## SrCa4O5 [C2/m]
r2SCAN results
lattice thermal conductivity in its best direction at 600 K by the Boltzmann equation in r2SCAN: 4.58 W/(m K)

## Sm2SrO4 [Fd-3m]
r2SCAN results
lattice thermal conductivity in its best direction at 600 K by the Boltzmann equation in r2SCAN: 5.58 W/(m K)

## Sn2CdMgAs4 [I-4], temperature: 600
r2SCAN results
lattice thermal conductivity in its best direction at 600 K by the Boltzmann equation in r2SCAN: 3.80 W/(m K)
mean lattice thermal conductivity with one isotope of each element at 600 K by the Boltzmann equation in r2SCAN: 3.79 W/(m K)
share of the heat-carrying phonons' scattering that is by four-phonon collisions at 600 K by the Boltzmann equation in r2SCAN: 21.9 %
free path beyond which half of the heat is carried at 600 K by the Boltzmann equation in r2SCAN: 110.5 nm
lattice thermal conductivity along a at 600 K by the Boltzmann equation in r2SCAN: 3.80 W/(m K)
lattice thermal conductivity along b at 600 K by the Boltzmann equation in r2SCAN: 3.80 W/(m K)

## zinc-blende MgO, temperature: 600
r2SCAN+rVV10 results
lattice thermal conductivity in its best direction at 600 K by the Boltzmann equation in r2SCAN: 59.22 W/(m K)
mean lattice thermal conductivity with one isotope of each element at 600 K by the Boltzmann equation in r2SCAN: 62.33 W/(m K)
share of the heat-carrying phonons' scattering that is by four-phonon collisions at 600 K by the Boltzmann equation in r2SCAN: 10.3 %
free path beyond which half of the heat is carried at 600 K by the Boltzmann equation in r2SCAN: 26.7 nm
lattice thermal conductivity along a at 600 K by the Boltzmann equation in r2SCAN: 59.22 W/(m K)
lattice thermal conductivity along b at 600 K by the Boltzmann equation in r2SCAN: 59.22 W/(m K)

## chalcopyrite ZnSiAs2 [I-42d], temperature: 600
r2SCAN results
lattice thermal conductivity in its best direction at 600 K by the Boltzmann equation in r2SCAN: 10.12 W/(m K)
mean lattice thermal conductivity with one isotope of each element at 600 K by the Boltzmann equation in r2SCAN: 10.00 W/(m K)
share of the heat-carrying phonons' scattering that is by four-phonon collisions at 600 K by the Boltzmann equation in r2SCAN: 17.5 %
free path beyond which half of the heat is carried at 600 K by the Boltzmann equation in r2SCAN: 109.2 nm
lattice thermal conductivity along a at 600 K by the Boltzmann equation in r2SCAN: 10.12 W/(m K)
lattice thermal conductivity along b at 600 K by the Boltzmann equation in r2SCAN: 10.12 W/(m K)

## Tm2CaO4 [Fd-3m]
r2SCAN results
lattice thermal conductivity in its best direction at 600 K by the Boltzmann equation in r2SCAN: 7.19 W/(m K)

## Ru2DyB [Pnma], temperature: 600
r2SCAN results
remark: without scattering by electrons; metallic, and in good metals electrons carry most of the heat; the lattice part leaves out scattering by electrons, so may be too high
lattice thermal conductivity in its best direction at 600 K by the Boltzmann equation in r2SCAN: 6.00 W/(m K)
mean lattice thermal conductivity with one isotope of each element at 600 K by the Boltzmann equation in r2SCAN: 4.68 W/(m K)
lattice thermal conductivity along a at 600 K by the Boltzmann equation in r2SCAN: 3.69 W/(m K)
lattice thermal conductivity along b at 600 K by the Boltzmann equation in r2SCAN: 6.00 W/(m K)
lattice thermal conductivity along c at 600 K by the Boltzmann equation in r2SCAN: 3.74 W/(m K)

## Ga2Te3 [Cc], temperature: 600
r2SCAN+rVV10 results
lattice thermal conductivity in its best direction at 600 K by the Boltzmann equation in r2SCAN: 1.77 W/(m K)
mean lattice thermal conductivity with one isotope of each element at 600 K by the Boltzmann equation in r2SCAN: 1.54 W/(m K)
share of the heat-carrying phonons' scattering that is by four-phonon collisions at 600 K by the Boltzmann equation in r2SCAN: 18.3 %
free path beyond which half of the heat is carried at 600 K by the Boltzmann equation in r2SCAN: 33.6 nm
lattice thermal conductivity along a at 600 K by the Boltzmann equation in r2SCAN: 1.66 W/(m K)
lattice thermal conductivity along b at 600 K by the Boltzmann equation in r2SCAN: 1.25 W/(m K)

## zinc-blende GaAs [F-43m], temperature: 600
r2SCAN results
lattice thermal conductivity in its best direction at 600 K by the Boltzmann equation in r2SCAN: 19.43 W/(m K)
mean lattice thermal conductivity with one isotope of each element at 600 K by the Boltzmann equation in r2SCAN: 19.62 W/(m K)
share of the heat-carrying phonons' scattering that is by four-phonon collisions at 600 K by the Boltzmann equation in r2SCAN: 18.3 %
free path beyond which half of the heat is carried at 600 K by the Boltzmann equation in r2SCAN: 77.6 nm
lattice thermal conductivity along a at 600 K by the Boltzmann equation in r2SCAN: 19.43 W/(m K)
lattice thermal conductivity along b at 600 K by the Boltzmann equation in r2SCAN: 19.43 W/(m K)

## Hf3Sc4O12 [P-1]
r2SCAN results
lattice thermal conductivity in its best direction at 600 K by the Boltzmann equation in r2SCAN: 2.15 W/(m K)

## ZnMg3S4 [P-43m], temperature: 600
r2SCAN results
lattice thermal conductivity in its best direction at 600 K by the Boltzmann equation in r2SCAN: 7.98 W/(m K)
mean lattice thermal conductivity with one isotope of each element at 600 K by the Boltzmann equation in r2SCAN: 8.14 W/(m K)
share of the heat-carrying phonons' scattering that is by four-phonon collisions at 600 K by the Boltzmann equation in r2SCAN: 17.5 %
free path beyond which half of the heat is carried at 600 K by the Boltzmann equation in r2SCAN: 29.9 nm
lattice thermal conductivity along a at 600 K by the Boltzmann equation in r2SCAN: 7.98 W/(m K)
lattice thermal conductivity along b at 600 K by the Boltzmann equation in r2SCAN: 7.98 W/(m K)

## SrZrO3 [Pnma]
r2SCAN results
lattice thermal conductivity in its best direction at 600 K by the Boltzmann equation in r2SCAN: 2.23 W/(m K)

## GaAl4Sb5 [Imm2], temperature: 600
r2SCAN+rVV10 results
lattice thermal conductivity in its best direction at 600 K by the Boltzmann equation in r2SCAN: 17.08 W/(m K)
mean lattice thermal conductivity with one isotope of each element at 600 K by the Boltzmann equation in r2SCAN: 15.52 W/(m K)
share of the heat-carrying phonons' scattering that is by four-phonon collisions at 600 K by the Boltzmann equation in r2SCAN: 27.8 %
free path beyond which half of the heat is carried at 600 K by the Boltzmann equation in r2SCAN: 325.3 nm
lattice thermal conductivity along a at 600 K by the Boltzmann equation in r2SCAN: 17.08 W/(m K)
lattice thermal conductivity along b at 600 K by the Boltzmann equation in r2SCAN: 13.74 W/(m K)

## ZrGe2O6 [P42/mnm], temperature: 600
r2SCAN results
lattice thermal conductivity in its best direction at 600 K by the Boltzmann equation in r2SCAN: 5.83 W/(m K)
mean lattice thermal conductivity with one isotope of each element at 600 K by the Boltzmann equation in r2SCAN: 5.09 W/(m K)
share of the heat-carrying phonons' scattering that is by four-phonon collisions at 600 K by the Boltzmann equation in r2SCAN: 7.6 %
free path beyond which half of the heat is carried at 600 K by the Boltzmann equation in r2SCAN: 5.6 nm
lattice thermal conductivity along a at 600 K by the Boltzmann equation in r2SCAN: 4.65 W/(m K)
lattice thermal conductivity along b at 600 K by the Boltzmann equation in r2SCAN: 4.65 W/(m K)

## Al4SiO8 [P-1], temperature: 600
r2SCAN results
lattice thermal conductivity in its best direction at 600 K by the Boltzmann equation in r2SCAN: 10.83 W/(m K)
mean lattice thermal conductivity with one isotope of each element at 600 K by the Boltzmann equation in r2SCAN: 7.73 W/(m K)
share of the heat-carrying phonons' scattering that is by four-phonon collisions at 600 K by the Boltzmann equation in r2SCAN: 9.0 %
free path beyond which half of the heat is carried at 600 K by the Boltzmann equation in r2SCAN: 15.1 nm
lattice thermal conductivity along a at 600 K by the Boltzmann equation in r2SCAN: 5.82 W/(m K)
lattice thermal conductivity along b at 600 K by the Boltzmann equation in r2SCAN: 10.83 W/(m K)

## B3 BeSe, temperature: 600
r2SCAN+rVV10 results
lattice thermal conductivity in its best direction at 600 K by the Boltzmann equation in r2SCAN: 53.83 W/(m K)
mean lattice thermal conductivity with one isotope of each element at 600 K by the Boltzmann equation in r2SCAN: 77.56 W/(m K)
share of the heat-carrying phonons' scattering that is by four-phonon collisions at 600 K by the Boltzmann equation in r2SCAN: 23.7 %
free path beyond which half of the heat is carried at 600 K by the Boltzmann equation in r2SCAN: 68.9 nm
lattice thermal conductivity along a at 600 K by the Boltzmann equation in r2SCAN: 53.83 W/(m K)
lattice thermal conductivity along b at 600 K by the Boltzmann equation in r2SCAN: 53.83 W/(m K)